Simulation summary

r2SCAN+rVV10 predicts that anatase TiO₂:Dy (2 Dy replacing Ti, 1 O vacancy, 8-formula-unit cell) (minimum-energy configuration among those examined, symmetry P1, at zero applied stress) (remark: not checked against measurements; the anatase cell is probably only metastable; the anatase cell is partly reconstructed) has an average bond length dav of Ti of 1.900 Å, a shortest Ti–ligand distance of 1.734 Å, an effective CN of Ti atoms of 4.9, a largest deviation of Ti from its ideal lattice site of 0.71 Å, an average bond length dav of Dy of 2.263 Å and a shortest Dy–ligand distance of 2.139 Å. PBEsol on HSE06 geometries gives Si on N's site next to interstitial H in beta-Si3N4 (P63/m) (charge -1, spin 1/2, on the N site with 3 Si at a mean 1.74 Å, about C1 symmetry, nucleus: Si with 3 N at 1.77 to 1.78 Å and 1 Si at 2.22 Å, 2.22 Å from the atom with the most spin) (remark: this charge is never the stable one) a local spin population from Voronoi analysis of 0.190 electrons. PBEsol predicts that rock salt AlN with Ca on 4.17% of the cation sites and V on 2.08% of the cation sites (stress-free, one quasi-random Al45Ca2VN48 cell) (remark: the same calculation in r2SCAN+rVV10 missed its lab check) has an E − Ewz of 206.9 meV per formula unit. r2SCAN-D4/SMD//B3LYP-D4 gives the aqueous cleavage of the Si-O bond of SiF2-O in the ring SiF2O(SiH2O)4 (a cluster model of SiO2) by acid hydrolysis with H3O⁺ (associative pathway, 3 additional explicit waters, etchant concentration 1 mol/L) (remark: this method missed its lab check; the change with temperature is unreliable; probably too high, as the hydronium must stay beside the bond) a lg(k/s⁻¹) per bond from Eyring theory at 80 °C and c(etchant) = 1 mol/L of 0.0 and a lg(k/s⁻¹) per bond from Eyring theory at 160 °C and c(etchant) = 1 mol/L of 0.3.